rev-vdW-DF2 on r2SCAN+rVV10 geometries gives one O atom on free-standing monolayer h-BN with a four-atom hole (one N and its three neighbours) (remark: barely checked against measurements; bonds of the sheet break open) an adsorption energy referenced to ½ O2, at the deepest site of -2.05 eV and an energy of the most stable site referenced to the pristine-sheet adatom of -3.18 eV.